Computed values

| Formula | Space group | System | Theory | Electron work function [eV] | expt. |
|---|---|---|---|---|---|
| AlB2-type HfB2(10-12) surface | P6/mmm, No. 191 | - | r2SCAN | 4.05 | HfB2 (P6/mmm): work function 3.54 eV (extrapolated to 0 K from linear high-temperature dependence) |
| FePd3(102) surface | P4/mmm, No. 123 | - | r2SCAN | 4.87 | - |
| KLa2Te3 | P-3m1 | (10-13) surface | r²SCAN+rVV10 | 2.74 | - |
| Ta4FeSiB2(103) surface | I4/mcm, No. 140 | - | r2SCAN | 4.21 | - |
| AcAl2 | Fd-3m | (100) surface | r2SCAN | 2.94 | - |
| Cu2NiSi(110) surface | Cmce, No. 64 | spin polarisation off | r2SCAN | 4.77 | - |
| Hf2W3Ru(20-25) surface | R-3m, No. 166 | - | r2SCAN | 3.94 | - |
| Hf7B10N2 | P-6m2 | (0001) surface | r2SCAN | 4.23 | - |
| Ru7IrO16(114) surface | Immm, No. 71 | - | r2SCAN | 5.32 | - |
| CsZr6Se8(010) surface | Pmm2, No. 25 | - | r2SCAN | 0.95 | - |
| NbNi8(301) surface | I4/mmm, No. 139 | - | r2SCAN | 4.89 | - |
| Ti3Sn(110) surface | Fm-3m, No. 225 | - | r2SCAN | 4.13 | - |
| TiMnCo(011) surface | Cmcm, No. 63 | - | r2SCAN | 3.77 | - |
| HoCoSn(201) surface | Pnma, No. 62 | - | r2SCAN | 3.81 | - |
| Ba2Pt2ZnIn(001) surface | P-4m2, No. 115 | - | r2SCAN | 1.85 | - |
| CsSc2PaS4(0001) surface | R-3m, No. 166 | - | PBEsol | 1.56 | - |
| Li2NiGa(110) surface | F-43m, No. 216 | spin polarisation off | PBEsol | 3.85 | - |
| NiGaSn(210) surface | Cmce, No. 64 | spin polarisation off | r2SCAN | 4.33 | - |
| CuSe(10-10) surface | P6_3mc, No. 186 | - | r2SCAN | 5.51 | - |
| YHfSb | P4/nmm | (001) surface | r2SCAN | 2.36 | - |
| NiAs-type PtBi | P63/mmc | (11-20) surface | r²SCAN+rVV10 | 4.43 | - |
| Co2OsGe2As4(011) surface | P2_1/c, No. 14 | spin polarisation off | r2SCAN | 4.85 | - |
| SmTc2Si2(112) surface | I4/mmm, No. 139 | - | r2SCAN | 4.19 | - |
| RhPdP(201) surface | Pnma, No. 62 | - | r2SCAN | 4.84 | - |